DFT results

## NaSb in P2₁/c, #14, (001)-oriented surface, t_film = 11.2 Å
PET-MAD-S 1.6+D3(BJ) (machine-learned potential) results
surface energy: 0.38 J/m2

## collapsed tetragonal CaFe2As2 in I4/mmm, (101) surface, 11.0 Å film
PET-OMat-S (machine-learned potential) results
surface energy: 1.05 J/m2

## Al5P3As2 in R3m, (11-20) surface, 5.9 Å film
PBE results
remark: doubtful: it includes the strain energy of another functional's geometry
surface energy: 0.88 J/m2

## GeO₆Te₂ in P2₁/c, #14, (010)-oriented surface, t_film = 13.8 Å
r²SCAN results
remark: doubtful: it includes the strain energy of another functional's geometry
surface energy: 0.96 J/m2

## AsNb in I4₁md, #109, (110)-oriented surface, t_film = 6.1 Å
LDA results
surface energy: 2.27 J/m2

## Ag₂Cd in Immm, #71, (110)-oriented surface, t_film = 9.8 Å
PBEsol results
remark: doubtful: it includes the strain energy of another functional's geometry
surface energy: 0.90 J/m2

## Cd5Se2Te3 in Cm, (010) surface, 6.9 Å film
LDA results
remark: doubtful: it includes the strain energy of another functional's geometry
surface energy: 0.37 J/m2

## ordered Ta₀.₅Nb₀.₅C in R3̄m, #166, (101̄0)-oriented surface, t_film = 4.5 Å
PBEsol results
surface energy: 3.84 J/m2

## Al3Sb2P in I-4m2, (100) surface, 10.6 Å film
r²SCAN results
remark: doubtful: it includes the strain energy of another functional's geometry
surface energy: 0.69 J/m2

## ZrTiO4 in P21/m, (010) surface, 7.2 Å film
WC results
remark: doubtful: it includes the strain energy of another functional's geometry
surface energy: 0.85 J/m2

## NZr in P6₃/mmc, #194, (112̄0)-oriented surface, t_film = 11.1 Å
PBE results
remark: doubtful: it includes the strain energy of another functional's geometry
surface energy: 2.46 J/m2

## O₂Sn in Pbca, #61, (010)-oriented surface, t_film = 9.7 Å
PBEsol results
surface energy: 1.37 J/m2

## bcc K, (111)-oriented surface, t_film = 12.0 Å
PBE results
remark: doubtful: it includes the strain energy of another functional's geometry
surface energy: 0.13 J/m2
experimental value: K (Im-3m): mean surface energy 0.12 J/m²

## CaO₄W in I4₁/a, #88, (001)-oriented surface, t_film = 8.6 Å
PBEsol results
remark: doubtful: it includes the strain energy of another functional's geometry
surface energy: 0.58 J/m2

## GeSiW in I4mm, #107, (110)-oriented surface, t_film = 9.3 Å
MACE-MPA-0 (machine-learned potential) results
surface energy: 1.51 J/m2

## Si2CGe in P3m1, (11-20) surface, 5.1 Å film
MS2 results
remark: doubtful: it includes the strain energy of another functional's geometry
surface energy: 0.78 J/m2

## w-BN, (112̄0)-oriented surface, t_film = 5.1 Å
PBEsol results
surface energy: 2.48 J/m2

## S₂Se₃TeZn₆ in C2, #5, (100)-oriented surface, t_film = 11.9 Å
PET-OMat-S (machine-learned potential) results
surface energy: 0.35 J/m2

## ZrWC2 in P-6m2, (11-20) surface, 7.7 Å film
LDA results
remark: doubtful: it includes the strain energy of another functional's geometry
surface energy: 3.92 J/m2

## CoNiPt₂ in Pmmm, #47, (110)-oriented surface, t_film = 4.3 Å
BLYP results
remark: doubtful: it includes the strain energy of another functional's geometry
surface energy: 1.28 J/m2

## IrNa₄O₄ in I4/m, #87, (001)-oriented surface, t_film = 7.0 Å
PBEsol results
surface energy: 0.51 J/m2

## orthorhombic tridymite (O₂Si) in C222₁, #20, (110)-oriented surface, t_film = 4.4 Å
MACE-MPA-0 (machine-learned potential) results
surface energy: 0.57 J/m2
experimental value: O2Si (amorphous, fused silica): mean surface energy 0.3 J/m² (approximate, solid-vapour)

## As₂HfMo in Imm2, #44, (010)-oriented surface, t_film = 7.1 Å
PBEsol results
surface energy: 1.91 J/m2

## N₃NbTi₂ in Immm, #71, (001)-oriented surface, t_film = 13.6 Å
PBE results
remark: doubtful: it includes the strain energy of another functional's geometry
surface energy: 2.50 J/m2